DFT results

PBEsol predicts that Ge diffusion along the Σ7 (21-30)[0001] symmetric tilt grain boundary in hcp Ru (remark: the same calculation in r2SCAN missed its lab check) has an energy difference between substitutional Ge and the most stable state of Ge there of 0.00 eV, a relative energy of the substitutional Ge–vacancy pair on Ru sites, referenced to the most stable Ge state there of 0.93 eV and an excess energy of interstitial or interstitialcy Ge over the most favorable Ge state there of 1.40 eV.
r2SCAN gives grain boundary diffusion of Ge along the Σ5 (210)[001] symmetric tilt grain boundary in fcc Rh (remark: this method missed its lab check) an energy difference between substitutional Ge and the most stable state of Ge there of 0.00 eV, a relative energy of the substitutional Ge–vacancy pair on Rh sites, referenced to the most stable Ge state there of 1.16 eV and an excess energy of interstitial or interstitialcy Ge over the most favorable Ge state there of 0.58 eV.